First-principles data

1. AgCuZnSnTe4 [I-4], Sb replacing Sn: HSE trap level Et − Ev (+1/0) 0.14 eV, trap depth Ec − Et (+1/0) 0.30 eV
2. NaCuTiS3 [Pnma], interstitial H: HSE trap level Et − Ev (+1/0) 0.72 eV, trap depth Ec − Et (+1/0) 0.23 eV
3. 1T-PtS2 [P-3m1], Cl replacing S: HSE (remark: further charges may be stable) trap level Et − Ev (+1/0) 0.65 eV, trap depth Ec − Et (+1/0) 0.57 eV
4. stannite Cu2ZnSnS4, Zn on the Sn site: HSE (remark: further charges may be stable) trap level Et − Ev (-1/-2) 0.56 eV, trap depth Ec − Et (-1/-2) 0.60 eV
5. Tl3BSe3 [P21/m], Se on the B site: HSE trap level Et − Ev (+1/-1) 0.49 eV, trap depth Ec − Et (+1/-1) 0.74 eV
6. Ca3HfZr2N6 [C2/m], Ca vacancy, site 2a at 0 0 0: HSE trap level Et − Ev (+2/-2) 0.11 eV, trap depth Ec − Et (+2/-2) 1.31 eV
7. chalcopyrite ZnSnP2 [I-42d], Gd replacing Zn: r2SCAN with HSE06 band edges (remark: 4f levels left out) trap level Et − Ev (+1/0) 1.66 eV, trap depth Ec − Et (+1/0) 0.01 eV
8. CuAuIn2S4 [Fmm2], S vacancy, site 8c at 0 0.25 0.1: DD-RSH-CAM trap level Et − Ev (+2/0) 0.95 eV, trap depth Ec − Et (+2/0) 1.22 eV